DFT results

amorphous Ga2O3, O atom (neighbours Ga at 1.83 Å (which has 4 O), Ga at 1.91 Å (5 O), Ga at 1.93 Å (6 O)), defect-free, quenched sample 2, 1 eV broadening, energy scale calibrated to ZnO's measured peak | r²SCAN with half a core hole (remark: such values missed their lab check; a learned potential made the glass) | oxygen K-edge XAS onset (0.25 Mb cross-section threshold) 533.19 eV | intensity-weighted mean energy of the O K-edge absorption (528–548 eV) 539.38 eV | energy of the 1st of 3 peaks in the oxygen K-edge X-ray absorption spectrum 535.4 eV | energy of the 2nd of 3 peaks in the O K-edge XANES 538.6 eV | photon energy at the 3rd of 3 O K-edge absorption maxima 541.6 eV
gas-phase dissociation InBr3(OMe2) → InBr2(OMe2) + Br | B2GP-PLYP-D3(BJ)//ωB97X-D3(BJ) (remark: not checked against measurements) | bond dissociation energy at 0 K 3.43 eV
atomic Co adsorbed on Co(0001) | rev-vdW-DF2 | net QTAIM charge on the adsorbate 0.07 e | ΔWF on adsorption, 0.85 nm² per adsorbate -0.45 eV | largest harmonic frequency of the adsorbed species 237 1/cm
cell of 16 TiO2 units in the α-PbO2 structure with 1 Ti exchanged for Be and 2 O for F, lowest arrangement found, stress-free, space group P1 | r²SCAN+rVV10 (remark: not checked against measurements; the α-PbO2-type cell is partly reconstructed; the α-PbO2-type cell's phonons weren't tested) | average Ti–ligand bond length 1.936 angstrom | Ti effective coordination number 5.5 | average Be–ligand bond length 1.648 angstrom | Be effective coordination number 3.8
NH2/H-terminated AlN(10-10) (one NH2 on each surface Al, one H on each surface N), band of the scissor of NH2 bonded to Al (one mode per cell) at the reacting site after the step N-H* + Hf(NEtMe)4 → N-Hf(NEtMe)3* + HNEtMe, 0.9 nm² cell | r²SCAN+rVV10 (remark: not checked against measurements; noisy force constants; the product may have lower forms) | IR intensity per cell with the field normal to the surface 7.0 km/mol
Si(100)(2×1)-H, one H atop each dimer atom, etch step (*Ge)2(*GeH)SiF + HF(g) + H2O(g) → (*Ge)2SiF2 + *GeH2 + H2O(g) (HF breaking the Si-Ge dimer bond, with H2O as the proton's relay; Ge in place of three of the site's Si neighbours), 1.18 nm² cell | r²SCAN+rVV10 (remark: this method missed its lab check on barriers; a higher saddle may lie on the way; a lower path may exist; the saddle covers only a later part of the step) | reaction barrier with respect to the adsorbed reactant 0.83 eV | saddle-point energy relative to the separated reactants 0.00 eV
gaseous MoCl5(NEt2) | PBE0-D3(BJ) | shortest Mo-Cl distance, centre to ligand 2.303 angstrom | longest center-to-ligand Mo-Cl distance 2.316 angstrom | R(Mo-N), central atom-ligand 1.928 angstrom | IAO partial charge of the central Mo atom 1.32 e | QTAIM atomic charge q(Mo) at the central atom 2.33 e
gaseous SiHEt2, name: diethylhydridosilicon | ωB97M-V//ωB97X-D3(BJ) | weight of Si-centered 3p orbitals in the vertical-ionization hole orbital 72 % | weight of Si-centered 3s orbitals in the vertical-ionization hole orbital 9 % | weight of C-centered 2p orbitals in the vertical-ionization hole orbital 8 % | weight of H-centered 1s orbitals in the vertical-ionization hole orbital 7 % | RMS radius of the orbital vacated by vertical ionization 1.7 angstrom
adsorbate-free Ru(0001), Cl atom (in Cl2Si; bonded to Si, and to Ru of the surface) of reacted Si2Cl6 (split into ClSi (on Ru), 3 × Cl (on Ru) and Cl2Si (on Ru)), coverage 0.99 per nm² | RPBE ΔSCF on r²SCAN+rVV10 geometries (remark: its lab check passed, but had no case like this; other products may be lower) | BE(Cl 2p3/2) relative to the Fermi edge with single-line experimental calibration 199.06 eV
ceria (CeO2) [Fm-3m], Ti on Ce's site | G0W0 from r²SCAN + r²SCAN relaxation energies (remark: less sure for a partly filled d or f shell; r2SCAN misplaces the host's 4f levels; the host's gap may be too narrow; not converged with the cell's size; not checked against measurements) | trap level Et − Ev (+3/+2) 0.71 eV
a-InGaZnO (In:Ga:Zn = 1:3:6), Zn atom (bonded to 4 O; 3.99 Å from the defect) at interstitial H (charge +1; as a hydroxyl; nearest metals Ga at 2.3 Å, Zn at 2.5 Å, In at 2.6 Å, In at 2.9 Å and Ga at 2.9 Å) | HSE06 on r²SCAN geometries (remark: such values missed their lab check; a learned potential made the glass) | ⁶⁷Zn quadrupole coupling constant (C_Q) 21.1 MHz
bare CoSi2(111) slab whose topmost trilayer is Si–Co–Si, surface Si atom (bonded to 2 Co and Si, and to F and C of the adsorbate; 0.6 Å above the adsorbate-free surface's top heavy atom) beside reacted CF2 (split into CF (on Co and Si) and F (on Si)), coverage 0.91 per nm² | r²SCAN ΔSCF on r²SCAN+rVV10 geometries (remark: its lab check passed, but had no case like this; other products may be lower) | BE(Si 2p3/2) relative to the Fermi edge with single-line experimental calibration 100.03 eV | Si 2p3/2 binding energy shift relative to the substrate peak 0.64 eV | Si 2p3/2 XPS shift due to initial-state effects, measured from the substrate's own peak 0.31 eV | final-state relaxation term in BE(Si 2p3/2) − BE(substrate Si 2p3/2) 0.33 eV
SiHCl3 adsorbed on Ni/Si-terminated NiSi(111) precovered with 2.6 Si per nm², 1.16 nm² cell | optB88-vdW//rev-vdW-DF2 (remark: the same calculation in rev-vdW-DF2 missed its lab check on clean surfaces) | adsorbate binding energy (negative = attractive) -0.52 eV | ΔΔE_ads vs. clean surface (positive = weaker binding) -0.03 eV
H-covered Si(001)-2×1, with its top two layers of Ge, reaction H* + H* → H2(g) (recombinative desorption) at neighbouring atoms of two dimers in one row (Ge-H and Ge-H), 2.36 nm² cell | HSE06-D3(BJ)//r²SCAN+rVV10 (remark: r2SCAN+rVV10 missed its lab check on barriers) | E_act 1.72 eV | barrier for the back reaction of the adsorbed products 0.02 eV | max(Ej − Ei) over all states i and later states j of the reaction path, including the desorbed state 1.74 eV
rhombohedral lead zirconate titanate 50/50 (Pb2ZrTiO6) [R3m], Ru_i center, in the growth that favours it most, with chemical potentials relative to the elements of 0 eV for Ru | r²SCAN with HSE06 band edges (remark: a lower state may be missing; not checked against measurements) | formation energy E_f of the defect with charge +4 for a Fermi level at the top of the valence band -4.26 eV | formation energy E_f of the defect with charge +3 for a Fermi level at the top of the valence band -2.92 eV | formation energy E_f of the defect with charge +2 for a Fermi level at the top of the valence band -1.60 eV | formation energy E_f of the defect with charge +1 for a Fermi level at the top of the valence band 0.56 eV | formation energy E_f of the defect with charge 0 for a Fermi level at the top of the valence band 3.16 eV | defect formation enthalpy with the Fermi energy at midgap 2.28 eV
interstitial O2 in an amorphous In–Ga–Zn oxide with atomic ratio In:Ga:Zn = 4:1:1, at a site beside a void where it rests at charge 0 as a triplet O2 molecule, with O bonded to no metal, and O bonded to In at 2.59 Å | HISS (remark: a learned potential made the glass; not checked against measurements, and a related check on crystals missed; one site in one model) | trap depth Ec − Et (0/-2) 0.92 eV | trap depth Ec − Et (0/-1) 1.26 eV | trap depth Ec − Et (-1/-2) 0.57 eV
a-HfOF2, reaction Hf* + F* + SiCl4(g) → HfCl* + SiFCl3(g) at a top Hf atom (originally bonded to 6 F), 1.39 nm² cell | HSE06-D3(BJ)//r²SCAN+rVV10 (remark: not checked against measurements; one site of one small amorphous model) | ligand uptake energy (negative = exothermic) -0.27 eV
silylation channel of the gas-phase Al(CH3)3 + Si2H6 reaction leading to Al(SiH3)(CH3)2 + SiH3CH3 | ωB97X-D3(BJ) | entropy of reaction at 298 K and 1 bar 13.9 J/(mol K) | zero-point energy correction to the reaction enthalpy 3.2 kJ mol⁻¹
a-InGaZnO (In:Ga:Zn = 2:1:1), O atom (bonded to 2 In and 1 Ga; to 2 In, 1 Ga and 1 Zn without the defect; 3.91 Å from the defect) at interstitial H (charge +1; as a hydroxyl; nearest metals Zn at 2.4 Å, In at 2.6 Å, Zn at 2.6 Å, Ga at 2.7 Å and In at 2.8 Å) | r²SCAN (remark: not checked against measurements; a learned potential made the glass; includes a lasting rearrangement of the glass; without the cell's charged background, about 0.2 eV higher per unit of positive charge; with the core hole its sign may differ) | initial-state chemical shift of the O 1s binding energy from its mean in the defect-free film -0.16 eV | change in the atom's initial-state O 1s binding energy on introducing the defect -0.20 eV
Ti5Si3 [P63/mcm], dissolved Na, rich limits set by the pure elements or spontaneous vacancies, ignoring other compounds | optB86b-vdW on r²SCAN geometries (remark: not checked against measurements) | activation energy for interstitial diffusion at equilibrium under Ti-rich conditions, referenced to the most stable site 1.36 eV | activation energy for interstitial diffusion at equilibrium under Si-rich conditions, referenced to the most stable site 2.60 eV
H-covered Ge(001)-2×1, reaction SiHSiH3(g) + H* → SiH2(SiH3)* (insertion in a surface bond) at a surface Sn atom next to Ge, 2.56 nm² cell | ωB97M-V//r²SCAN+rVV10 (remark: not checked against measurements; a structure isn't fully relaxed) | ΔE_rxn from the separated reactants to the product -2.97 eV
an isolated pair of neutral C and Lu atoms, lowest electronic state found | scalar-relativistic r²SCAN | E_HOMO at R = 0.5 Å -2.66 eV | E_HOMO at R = 0.6 Å -1.97 eV | E_HOMO at R = 0.7 Å -3.01 eV | E_HOMO at R = 0.8 Å -3.15 eV | E_HOMO at R = 0.9 Å -3.31 eV | E_HOMO at R = 1 Å -3.49 eV
gaseous SiMe3(CH2Ph), name: (benzyl)trimethylsilane | ωB97M-V without VV10//ωB97X-D3(BJ) | magnitude of the dipole moment 0.62 D
short-circuited capacitor of tetragonal P4mm KNbO3(001) with TiC(001) electrodes, 17 cation planes thick, ending in NbO2, rock-salt TiC strained to fit the film, abrupt single-domain model | RPBE on r²SCAN+rVV10 geometries (remark: the same calculation in HSE06 missed its lab check; the electrode is strained by up to 8.1%; sensitive to the k-mesh; carriers spilled into the film in r2SCAN+rVV10, so barriers and fields reflect a pinned band edge, not the interface) | conduction-band offset from the electrode Fermi level (P away from the interface) -0.13 eV | Φn (P pointing toward the interface) -0.45 eV | hole Schottky barrier height with polarization pointing away from the interface 1.77 eV | hole barrier Φh at the interface with positive bound polarization charge 2.09 eV